Simulation summary

| formula | space group | method | remark | ω<sub>max</sub>(Γ) [cm⁻¹] |
|---|---|---|---|---|
| Cd3HgZn2S6 | P3m1 | PET-MAD-S 1.6 (machine-learned potential) | without LO-TO splitting | 337 |